Simulation summary

* SrOs₂Si₂ in I4/mmm, #139: GGA-PBEsol electrical resistivity of a square nanowire 8 nm wide at 300 K 30.6 micro-ohm cm
* LiPt2 in Fd-3m: GGA-PBEsol electrical resistivity of a square nanowire 8 nm wide at 300 K 32.7 micro-ohm cm
* ThRh₃ in Pm3̄m, #221: GGA-PBEsol electrical resistivity of a square nanowire 8 nm wide at 300 K 18.4 micro-ohm cm
* AuCu3-type YPt₃: GGA-PBEsol electrical resistivity of a square nanowire 8 nm wide at 300 K 24.3 micro-ohm cm
* CrB-type ScSi in Cmcm: GGA-PBEsol electrical resistivity of a square nanowire 8 nm wide at 300 K 13.3 micro-ohm cm
* Ti₂InB₂ in P6̄m2, #187: GGA-PBEsol electrical resistivity of a square nanowire 8 nm wide at 300 K 23.1 micro-ohm cm
* HfTi₂Os₃ in P4/mmm, #123: GGA-PBEsol electrical resistivity of a square nanowire 8 nm wide at 300 K 22.5 micro-ohm cm
* LiNiZnSi in F4̄3m, #216: GGA-PBEsol electrical resistivity of a square nanowire 8 nm wide at 300 K 17.0 micro-ohm cm
* TiCuGa₂ in P4/mmm, #123: GGA-PBEsol electrical resistivity of a square nanowire 8 nm wide at 300 K 20.4 micro-ohm cm
* Zr₆TcSb₂ in P6̄2m, #189: GGA-PBEsol electrical resistivity of a square nanowire 8 nm wide at 300 K 76.8 micro-ohm cm
* CaRhIr in Imma, #74: GGA-PBEsol electrical resistivity of a square nanowire 8 nm wide at 300 K 83.4 micro-ohm cm
* CrB-type SrSi in Cmcm, #63: GGA-PBEsol electrical resistivity of a square nanowire 8 nm wide at 300 K 37.6 micro-ohm cm
* LiBaAuBiP in P4/nmm: GGA-PBEsol electrical resistivity of a square nanowire 8 nm wide at 300 K 47.7 micro-ohm cm
* La₂GeSiSe in R3m, #160: GGA-PBEsol electrical resistivity of a square nanowire 8 nm wide at 300 K 41.9 micro-ohm cm
* ZrNi₂Al₅ in I4/mmm, #139: GGA-PBEsol electrical resistivity of a square nanowire 8 nm wide at 300 K 26.3 micro-ohm cm
* Zr2Pt in I4/mmm: GGA-PBEsol electrical resistivity of a square nanowire 8 nm wide at 300 K 31.9 micro-ohm cm
* Zr₂PPo in R3̄m, #166: GGA-PBEsol electrical resistivity of a square nanowire 8 nm wide at 300 K 34.5 micro-ohm cm
* cubic Laves phase CaRh₂: GGA-PBEsol electrical resistivity of a square nanowire 8 nm wide at 300 K 96.5 micro-ohm cm
* tetragonal SnP: GGA-PBEsol electrical resistivity of a square nanowire 8 nm wide at 300 K 17.1 micro-ohm cm
* NaPdH3 in Pm-3m: GGA-PBEsol electrical resistivity of a square nanowire 8 nm wide at 300 K 6.6 micro-ohm cm
* LiPd₂CuH in P4/mmm, #123: GGA-PBEsol electrical resistivity of a square nanowire 8 nm wide at 300 K 19.1 micro-ohm cm
* Hf₃N₂S in P6̄m2, #187: GGA-PBEsol electrical resistivity of a square nanowire 8 nm wide at 300 K 29.2 micro-ohm cm
* tetragonal GeP in I4mm: GGA-PBEsol electrical resistivity of a square nanowire 8 nm wide at 300 K 14.5 micro-ohm cm
* Sc₂TcIn in P4/mmm, #123: GGA-PBEsol electrical resistivity of a square nanowire 8 nm wide at 300 K 31.6 micro-ohm cm
* CoNiP in P4/nmm, #129: GGA-PBEsol electrical resistivity of a square nanowire 8 nm wide at 300 K 53.1 micro-ohm cm
* LiYCu2P2 in P-3m1: GGA-PBEsol electrical resistivity of a square nanowire 8 nm wide at 300 K 92.7 micro-ohm cm
* YbZnAlH in P4/nmm, #129: GGA-PBEsol electrical resistivity of a square nanowire 8 nm wide at 300 K 20.7 micro-ohm cm
* MAX-phase Ta₂GaC: GGA-PBEsol electrical resistivity of a square nanowire 8 nm wide at 300 K 23.9 micro-ohm cm
* CaSnAs in P4/nmm, #129: GGA-PBEsol electrical resistivity of a square nanowire 8 nm wide at 300 K 45.9 micro-ohm cm
* B2 ScRh in Pm-3m: GGA-PBEsol electrical resistivity of a square nanowire 8 nm wide at 300 K 21.2 micro-ohm cm
* CaIr₂Si₂ in I4/mmm, #139: GGA-PBEsol electrical resistivity of a square nanowire 8 nm wide at 300 K 24.4 micro-ohm cm
* SrNiSn₂ in Cmcm, #63: GGA-PBEsol electrical resistivity of a square nanowire 8 nm wide at 300 K 34.5 micro-ohm cm